Computed values

formula; case; theory; remark; result
amorphous In-Ga-Zn oxide (In:Ga:Zn = 1:1:2); metal atom (of those within 4 Å) whose 1s level changes most at an O vacancy (charge +2); DFT (r2SCAN); "such values missed their lab check; a learned potential made the glass; some sites aren't minima in HSE06; most sites include a lasting rearrangement of the glass"; "absolute ⁷¹Ga C_Q (mean of 6 sites where that metal is Ga) 35.9 MHz; magnitude of the weakest ⁷¹Ga NMR quadrupolar coupling C_Q among 6 such Ga sites 24.8 MHz; maximum absolute ⁷¹Ga quadrupolar coupling constant C_Q among 6 sites where that atom is Ga 61.9 MHz; 1σ spread in the absolute ⁷¹Ga quadrupole coupling constant C_Q across 6 sites where the atom is Ga 13.8 MHz"
amorphous oxide with a metal composition of In:Ga:Zn = 1:3:2; nearest metal to an H on metal at an O vacancy holding one H (charge +1); HSE06 on r2SCAN geometries; "such values missed their lab check; a learned potential made the glass; some sites include a lasting rearrangement of the glass"; "absolute ⁷¹Ga C_Q (mean of 18 sites where that metal is Ga) 18.3 MHz; magnitude of the weakest ⁷¹Ga NMR quadrupolar coupling C_Q among 18 such Ga sites 8.6 MHz; maximum absolute ⁷¹Ga quadrupolar coupling constant C_Q among 18 sites where that atom is Ga 27.9 MHz; 1σ spread in the absolute ⁷¹Ga quadrupole coupling constant C_Q across 18 sites where the atom is Ga 5.2 MHz; site-averaged size of the nuclear quadrupole coupling constant C_Q of ⁷¹Ga over 14 sites with 3 O and 1 H neighbors 18.0 MHz"